## polar orthorhombic (Pca21) Hf0.5Zr0.5O2 with Mg on 6.25% of the cation sites and compensating vacancies on 3.12% of the O sites, (001) film at +2% biaxial strain, one quasi-random Hf15Zr15Mg2O62 cell, single domain, axis 1 the long one and 3 along the polarization as counted from fluorite
r²SCAN+rVV10 results
remark: not checked against measurements
stiffness tensor element c44: 73 GPa
stiffness tensor element c55: 64 GPa
stiffness tensor element c66: 88 GPa

## amorphous SiO2 on amorphous InGaZnO4 (model 2), O atom (bonded to 1 Zn at 1.89 Å, 1 Mg at 1.98 Å and 1 In at 2.05 Å; bonded to the added Mg; 2.1 Å into the amorphous InGaZnO4 from the interface) at Mg on Ga's site with added H (charge 0; 4.3 Å into the amorphous InGaZnO4 from the interface) in a stack
HSE06 hybrid DFT results
remark: one small model of the interface
net charge on O from ground-state IAO population analysis: -1.19 e

## CCH2CHC* + O* → CCHCHC* + OH* step on the (211) surface of Rh
harmonic transition-state theory on RPBE//rev-vdW-DF2 results
log10 of the forward rate constant in s⁻¹ at 200 °C, per site at unit coverages: 3.2
log10 of the forward rate constant in s⁻¹ at 300 °C, per site at unit coverages: 4.9
log10 of the forward rate constant in s⁻¹ at 400 °C, per site at unit coverages: 6.1
log10 of the backward rate constant in site⁻¹ s⁻¹ at 300 °C and unit coverages: 1.7

## AlHI2 adsorbed on Al-terminated γ-TiAl(110)
detailed balance with unit sticking on RPBE//rev-vdW-DF2 results
remark: the same calculation in rev-vdW-DF2 missed its lab check on binding energies
log10 k_des (s⁻¹) at 200 °C: 1.9
log10 k_des (s⁻¹) at 300 °C: 4.6
log10 k_des (s⁻¹) at 400 °C: 6.4

## O interstitial in amorphous In-Ga-Zn-O (In:Ga:Zn = 1:1:4), charge 0, as a peroxide ion, with O bonded to Zn at 1.94 Å, Zn at 1.94 Å, In at 2.54 Å, and O bonded to In at 2.12 Å, Zn at 2.21 Å
r2SCAN meta-GGA results
remark: a learned potential made the glass
bond length d(O-O): 1.502 Å
highest harmonic vibrational frequency of the defect atoms (host fixed): 847 1/cm
average Bader effective charge of the O in question: -0.71 e

## gas-phase reaction Zr(OMe)4(PMe3) → Zr(OMe)4 + PMe3
PBE0-D3(BJ) results
remark: not checked against measurements
bond dissociation enthalpy at 298 K: 47.4 kJ/mol
ΔS_rxn at 298 K and 1 bar: 139 J/(mol K)

## AlBr2I(ads) → AlBrI(ads) + Br(ads) on Al3Sc(111) with mixed Al/Sc termination
harmonic transition-state theory on rev-vdW-DF2 results
remark: this method missed its lab check on barriers
log10 k_fwd (s⁻¹) at 200 °C: 10.2
log10 k_fwd (s⁻¹) at 300 °C: 10.6
log10 k_fwd (s⁻¹) at 400 °C: 10.9
log10 of the backward rate constant in site⁻¹ s⁻¹ at 300 °C and unit coverages: 9.7
log10 of the fraction of gas-phase collisions with the surface that lead to reaction at 300 °C: 0.0

## individual He atom on a suspended, defect-free hexagonal bilayer SiO2 membrane
transition-state theory on HSE06-D3(BJ) on r²SCAN+rVV10 geometries results
remark: not checked against measurements; rough, by a factor of ten or more; no tunnelling
log10(rate/s⁻¹) for single-pore barrier crossing from the gas (p = 1 bar, T = 25 °C): 5.4
log10(rate/s⁻¹) for single-pore barrier crossing from the gas (p = 1 bar, T = 400 °C): 6.5